amorphous In-Ga-O with In:Ga = 2:1, O atom (bonded to 3 In and 1 Ga; 2.80 Å from the defect) at an O vacancy holding two H (charge +2; as one H on metal and a hydroxyl; the missing O was bonded to 2 In and 1 Ga; nearest metals Ga at 1.9 Å, In at 2.2 Å, In at 2.2 Å, In at 3.4 Å and In at 3.7 Å) / HSE06 on r2SCAN geometries (remark: such values missed their lab check; a learned potential made the glass) / quadrupole coupling C_Q of ¹⁷O: -2.91 MHz
amorphous In-Ga-O with In:Ga = 1:2, O atom (neighbours Ga at 1.82 Å (which has 4 O), Ga at 1.87 Å (4 O), In at 2.15 Å (5 O); 2.58 Å from the defect) at an O vacancy holding one H (charge +1; as H on metal; the missing O was bonded to 2 In and 2 Ga; nearest metals Ga at 1.9 Å, In at 2.1 Å, In at 2.3 Å, Ga at 2.5 Å and Ga at 3.7 Å) / r²SCAN (remark: such values missed their lab check; a learned potential made the glass; the structure isn't a minimum in HSE06) / quadrupole coupling C_Q of ¹⁷O: 5.64 MHz / field-gradient asymmetry η: 0.35
amorphous In-Ga-O with In:Ga = 1:5, O atom (bonded to 1 In and 2 Ga; 1.86 Å from the defect) at interstitial H (charge +1; as a hydroxyl; nearest metals Ga at 2.4 Å, Ga at 2.6 Å, Ga at 2.7 Å, In at 2.8 Å and In at 2.9 Å) / HSE06 on r2SCAN geometries (remark: such values missed their lab check; a learned potential made the glass) / quadrupole coupling C_Q of ¹⁷O: -4.85 MHz
amorphous In-Zn-O with In:Zn = 1:2, O atom (bonded to 4 Zn; 3.47 Å from the defect) at an O vacancy (charge 0; the missing O was bonded to 3 Zn; nearest metals Zn at 1.5 Å, Zn at 1.7 Å, Zn at 1.7 Å, Zn at 2.9 Å and Zn at 3.2 Å) / LAK on r2SCAN geometries (remark: such values missed their lab check; a learned potential made the glass) / quadrupole coupling C_Q of ¹⁷O: 2.07 MHz
amorphous indium gallium zinc oxide with an atomic ratio of In:Ga:Zn = 2:3:1, O atom (bonded to 4 In; 2.95 Å from the defect) at an O vacancy holding two H (charge +2; as one H on metal and a hydroxyl; the missing O was bonded to 1 In and 2 Ga; nearest metals Ga at 1.9 Å, In at 1.9 Å, Ga at 3.1 Å, Ga at 3.2 Å and Ga at 3.6 Å) / HSE06 on r2SCAN geometries (remark: such values missed their lab check; a learned potential made the glass; includes a lasting rearrangement of the glass) / quadrupole coupling C_Q of ¹⁷O: 1.84 MHz
amorphous Ga-Zn-O with Ga:Zn = 2:1, O atom (bonded to 1 Ga and 2 Zn; 3.77 Å from the defect) at interstitial H (charge +1; as a hydroxyl; nearest metals Ga at 2.5 Å, Zn at 2.6 Å, Ga at 3.2 Å, Zn at 3.3 Å and Ga at 3.3 Å) / LAK on r2SCAN geometries (remark: such values missed their lab check; a learned potential made the glass; includes a lasting rearrangement of the glass) / quadrupole coupling C_Q of ¹⁷O: 4.63 MHz
amorphous In-Zn-O with In:Zn = 1:5, O atom (bonded to 1 In and 3 Zn; 3.89 Å from the defect) at interstitial H (charge -1; as a hydroxyl; nearest metals Zn at 2.0 Å, Zn at 2.3 Å, Zn at 2.5 Å, Zn at 2.5 Å and Zn at 2.8 Å) / r²SCAN (remark: such values missed their lab check; a learned potential made the glass; it may ionize in a larger cell; metals trap two of the electrons, and in HSE06 such forms are almost never as stable as charge +1) / quadrupole coupling C_Q of ¹⁷O: -2.36 MHz / field-gradient asymmetry η: 0.55
amorphous Ga-Zn-O with Ga:Zn = 5:1, O atom (of a hydroxyl; neighbours Ga at 1.92 Å (which has 5 O), Ga at 1.94 Å (4 O); H at 0.988 Å; 0.99 Å from the defect) at an O vacancy holding two H (charge +2; as one H on metal and a hydroxyl; the missing O was bonded to 3 Ga; nearest metals Ga at 1.9 Å, Ga at 2.0 Å, Ga at 2.1 Å, Zn at 3.0 Å and Ga at 3.1 Å) / HSE06 on r2SCAN geometries (remark: such values missed their lab check; a learned potential made the glass) / quadrupole coupling C_Q of ¹⁷O: 7.12 MHz / field-gradient asymmetry η: 0.48
amorphous Ga-Zn-O with Ga:Zn = 1:1, O atom (bonded to 2 Ga and 1 Zn at 1.83 to 1.99 Å), quenched sample no. 5, free of defects / r²SCAN (remark: such values missed their lab check; a learned potential made the glass) / quadrupole coupling C_Q of ¹⁷O: 4.66 MHz / field-gradient asymmetry η: 0.43
amorphous In-Ga-O with In:Ga = 1:1, O atom (bonded to 2 In and 1 Ga; 2.84 Å from the defect) at an O vacancy holding one H (charge -1; as H on metal; the missing O was bonded to 4 In; nearest metals In at 2.0 Å, In at 2.1 Å, In at 2.3 Å, In at 2.4 Å and In at 3.8 Å) / HSE06 on r2SCAN geometries (remark: such values missed their lab check; a learned potential made the glass; it may ionize in a larger cell; metals trap two of the electrons, and in HSE06 such forms are almost never as stable as charge +1) / quadrupole coupling C_Q of ¹⁷O: 5.25 MHz
amorphous In-Zn-O with In:Zn = 2:1, O atom (of a hydroxyl; neighbours Zn at 1.98 Å (which has 4 O), In at 2.23 Å (6 O), In at 2.27 Å (6 O); H at 0.969 Å; 0.97 Å from the defect) at an O vacancy holding two H (charge +2; as one H on metal and a hydroxyl; the missing O was bonded to 3 In and 1 Zn; nearest metals In at 2.1 Å, In at 2.1 Å, In at 2.6 Å, Zn at 2.9 Å and In at 3.2 Å) / r²SCAN (remark: such values missed their lab check; a learned potential made the glass) / quadrupole coupling C_Q of ¹⁷O: -5.87 MHz / field-gradient asymmetry η: 0.23
amorphous indium gallium zinc oxide with an atomic ratio of In:Ga:Zn = 1:4:1, O atom (bonded to 2 Ga and 1 Zn; 3.37 Å from the defect) at interstitial H (charge +1; as a hydroxyl; nearest metals Ga at 2.4 Å, Zn at 2.5 Å, In at 2.6 Å, In at 2.8 Å and Zn at 3.4 Å) / HSE06 on r2SCAN geometries (remark: such values missed their lab check; a learned potential made the glass) / quadrupole coupling C_Q of ¹⁷O: 5.96 MHz
InGaZnO4 in a low-density amorphous state at 5.24 g/cm³, O atom (bonded to 1 In, 1 Ga and 2 Zn; 3.11 Å from the defect) at an O vacancy holding one H (charge -1; as H on metal; the missing O was bonded to 2 In and 1 Zn; nearest metals In at 1.5 Å, In at 1.8 Å, Zn at 2.1 Å, Ga at 3.3 Å and Zn at 3.5 Å) / HSE06 on r2SCAN geometries (remark: such values missed their lab check; a learned potential made the glass; it may ionize in a larger cell; metals trap two of the electrons, and in HSE06 such forms are almost never as stable as charge +1) / quadrupole coupling C_Q of ¹⁷O: 1.72 MHz
amorphous Ga-Zn-O with Ga:Zn = 1:5, O atom (neighbours Ga at 1.82 Å (which has 3 O), Ga at 1.88 Å (4 O), Zn at 2.05 Å (4 O); 2.54 Å from the defect) at an O vacancy holding one H (charge +1; as H on metal; the missing O was bonded to 1 Ga and 3 Zn; nearest metals Ga at 1.8 Å, Zn at 2.1 Å, Zn at 2.6 Å, Zn at 2.8 Å and Ga at 3.2 Å) / r²SCAN (remark: such values missed their lab check; a learned potential made the glass) / quadrupole coupling C_Q of ¹⁷O: 5.11 MHz / field-gradient asymmetry η: 0.66
amorphous indium gallium zinc oxide with an atomic ratio of In:Ga:Zn = 3:2:1, O atom (bonded to 3 In and 1 Ga at 1.82 to 2.52 Å), quenched sample no. 4, free of defects / HSE06 on r2SCAN geometries (remark: such values missed their lab check; a learned potential made the glass) / quadrupole coupling C_Q of ¹⁷O: 3.72 MHz
amorphous In-Zn-O with In:Zn = 1:1, O atom (bonded to 2 In and 2 Zn; 2.86 Å from the defect) at an O vacancy with one H 2.0 Å away (charge -1; as H on metal; the missing O was bonded to 1 In and 3 Zn; the metals nearest to the vacant site are In at 1.6 Å, Zn at 1.9 Å, Zn at 2.1 Å, Zn at 2.6 Å and Zn at 3.3 Å) / HSE06 on r2SCAN geometries (remark: such values missed their lab check; a learned potential made the glass; it may ionize in a larger cell; metals trap two of the electrons, and in HSE06 such forms are almost never as stable as charge +1) / quadrupole coupling C_Q of ¹⁷O: 1.25 MHz